Simulation summary

r²SCAN+rVV10 predicts that trigonal BaFeS2O8 (space group P-3m1, No. 164) (ε = +1.5% along [0001], all other strain components zero) has a magnetization M of 0.33 μB per atom.
PBEsol gives Ag3CuRu2 (space group Amm2) (+1.5% biaxial strain in the (001) plane, other dimensions held) a magnetization M of 0.00 μB per atom.
r²SCAN gives hexagonal VSn2 (space group P6_422, No. 181) (constrained to the NbSn2 lattice) a magnetization M of 0.33 μB per atom.
HSEsol predicts that NiPS3 (space group C2/m) (+3% uniaxial strain along [100]) has a magnetization M of 0.00 μB per atom.
PBEsol gives orthorhombic CoNi5 (space group Cmmm, No. 65) a magnetization M of 0.80 μB per atom.
r²SCAN predicts that tetragonal MnPtRh2 (space group P4/mmm, No. 123) (under an applied pressure of 2.5 GPa) has a magnetization M of 0.98 μB per atom.
HSE06 predicts that tetragonal IrNi6Cu (space group P4/mmm, No. 123) has a magnetization M of 0.76 μB per atom.
rev-vdW-DF2 gives Co3Si (space group Pm-3m) a magnetization M of 0.24 μB per atom.
PBEsol+SOC gives cubic Ba2UCrO6 (space group Fm-3m, No. 225) a magnetization M of 0.38 μB per atom.
v2-sregTM gives hexagonal EuFe5 (space group P6/mmm, No. 191) a magnetization M of 2.68 μB per atom.
HSE06+D3(BJ) predicts that monoclinic VSnNbS6 (space group Cm, No. 8) has a magnetization M of 0.22 μB per atom.
vdW-DF-cx predicts that Li2MnBr5 (space group Cm) has a magnetization M of 0.00 μB per atom.